Computed values

Compound	Space group	Functional	Result
CuCNSe	R3m	MACE-MPA-0 (machine-learned potential)	single-crystal elastic constant C44 4.30 GPa; ν<sub>H</sub> 0.402; longitudinal sound velocity v<sub>l</sub> (polycrystalline) 4.080 km s⁻¹; transverse wave speed c<sub>T</sub> in a polycrystalline solid 1.654 km s⁻¹; θ<sub>D</sub> from the mean sound velocity 206.0 K
HfZrSnSe<sub>6</sub>	No. 156	PET-OMat-S+D3(BJ) (machine-learned potential)	single-crystal elastic constant C44 13.03 GPa
ZrPdAuIn	P4mm	PET-OMat-S (machine-learned potential)	single-crystal elastic constant C44 11.71 GPa; ν<sub>H</sub> 0.389; longitudinal sound velocity v<sub>l</sub> (polycrystalline) 3.309 km s⁻¹; transverse wave speed c<sub>T</sub> in a polycrystalline solid 1.409 km s⁻¹; θ<sub>D</sub> from the mean sound velocity 175.2 K
Sc<sub>4</sub>InN<sub>5</sub>	No. 87	MACE-MPA-0 (machine-learned potential)	single-crystal elastic constant C44 151.9 GPa; ν<sub>H</sub> 0.198; longitudinal sound velocity v<sub>l</sub> (polycrystalline) 8.448 km s⁻¹; transverse wave speed c<sub>T</sub> in a polycrystalline solid 5.184 km s⁻¹; θ<sub>D</sub> from the mean sound velocity 750.4 K
MnFeCu3Ni3	P-4m2	PET-OMat-S (machine-learned potential)	single-crystal elastic constant C44 95.20 GPa; ν<sub>H</sub> 0.318; longitudinal sound velocity v<sub>l</sub> (polycrystalline) 5.267 km s⁻¹; transverse wave speed c<sub>T</sub> in a polycrystalline solid 2.719 km s⁻¹; θ<sub>D</sub> from the mean sound velocity 399.8 K
MgBe3O4	P3m1	MACE-MPA-0 (machine-learned potential)	single-crystal elastic constant C44 50.46 GPa
Ta5C2N3	R-3m	PET-OMat-S (machine-learned potential)	single-crystal elastic constant C44 117.2 GPa
CaPbSn2O6	P4/mmm	MACE-MPA-0 (machine-learned potential)	single-crystal elastic constant C44 71.85 GPa; ν<sub>H</sub> 0.270; longitudinal sound velocity v<sub>l</sub> (polycrystalline) 6.030 km s⁻¹; transverse wave speed c<sub>T</sub> in a polycrystalline solid 3.387 km s⁻¹; θ<sub>D</sub> from the mean sound velocity 469.4 K
MgScS<sub>2</sub>I	No. 119	PET-MAD-S 1.6 (machine-learned potential)	single-crystal elastic constant C44 17.24 GPa
ScMnBC	No. 99	MACE-MPA-0 (machine-learned potential)	single-crystal elastic constant C44 18.18 GPa
SnSiC<sub>2</sub>	No. 156	PET-OMAD-S (machine-learned potential)	single-crystal elastic constant C44 88.84 GPa
CdCuO<sub>2</sub>	No. 115	PET-OMat-S (machine-learned potential)	single-crystal elastic constant C44 18.26 GPa; ν<sub>H</sub> 0.371; longitudinal sound velocity v<sub>l</sub> (polycrystalline) 4.592 km s⁻¹; transverse wave speed c<sub>T</sub> in a polycrystalline solid 2.078 km s⁻¹; θ<sub>D</sub> from the mean sound velocity 301.4 K
Al<sub>5</sub>P<sub>3</sub>As<sub>2</sub>	No. 160	GFN1-xTB (tight binding)	single-crystal elastic constant C44 29.68 GPa
Ta2VN3	P-6	DFT (LDA)	single-crystal elastic constant C44 187.2 GPa
Li<sub>2</sub>AgIn	No. 216	rev-vdW-DF2	single-crystal elastic constant C44 37.11 GPa; ν<sub>H</sub> 0.319
FeNi<sub>3</sub>Si<sub>4</sub>	No. 146	SevenNet-l3i5 (machine-learned potential)	single-crystal elastic constant C44 52.38 GPa